First-principles data

ωB97X-D3(BJ) run on gaseous AlI3⁺, doublet, cation of: aluminium triiodide finished: shortest Al–I bond length (central atom to ligand) = 2.359 Å, largest Al–I separation between centre and ligand = 2.470 Å, smallest I–Al–I bond angle = 82 deg, maximum I–Al–I valence angle = 139 deg